First-principles data

crystal & symmetry & system & theory & remark & result \\
\hline
MoPt4 (100) surface & I4/m & t_film = 12.4 Å & HISS & doubtful: it includes the strain energy of another functional's geometry & surface energy 2.74 J/m² \\
Cd2HgMgTe4 & P3m1 & neutral Mg-site vacancy, vs. pure elements, 32 atoms/cell & DFT (r2SCAN) & - & formation energy 3.93 eV \\
MoSbTi2 (110) surface & P4/mmm & t_film = 9.6 Å & DFT (r2SCAN) & - & mean distance to the nearest neighbour 2.672 Å; distance between the film's outermost nuclei 8.174 Å; shortest distance between two atoms 2.564 Å \\
Cu2GeS3 & Imm2 & B atom occupying a Ge lattice site, 1 out of 5 & HSEsol & - & density of states within about 0.4 eV of the Fermi level 0.143 states/eV per atom \\
AlMg2Pd4Y (10-10) surface & R-3m & t_film = 3.9 Å & DFT (r2SCAN) & - & work function 3.50 eV \\
Cu4Sc3Y & P4/mmm & Nb atom occupying a Sc lattice site (site 3 of 3), 1 out of 12 & DFT (r2SCAN) & - & substitution energy 1.16 eV \\
orthorhombic S2Si & - & C atom occupying a S lattice site, 1 out of 24 & rVV10 & - & substitution energy 4.86 eV \\
AcO6OsRb2 (110) surface & Fm-3m & t_film = 6.1 Å & DFT (PBEsol) & - & density of states within about 0.2 eV of the Fermi level 0.457 states/eV per atom \\
LaPdCuSn2 & P21/m & - & DFT (r2SCAN) & - & lattice constant a 4.551 Å; lattice constant b 4.507 Å; lattice constant c 10.79 Å; density 8.201 g/cm³; mean distance to the nearest neighbour 2.749 Å; β of the conventional cell 91.09 ° \\
GaInP2 (11-20) surface & P3m1 & t_film = 6.0 Å & rev-vdW-DF2 & - & electron affinity 4.62 eV \\
Sc3NiZn2 & P4/mmm & (110) surface, 4.6 Å film & hybrid DFT (HSE06) & doubtful: it includes the strain energy of another functional's geometry & surface energy 1.38 J/m² \\
Cd3Se4Zn & Amm2 & neutral Zn-site vacancy, vs. pure elements, 32 atoms/cell & DFT (PBEsol) & - & formation energy 3.21 eV \\